We ran r2SCAN meta-GGA on Sc2Au2Zn3 in C2/m (+1.2% biaxial strain in the (100) plane) and found that its V/N is 17.8 Å3/atom.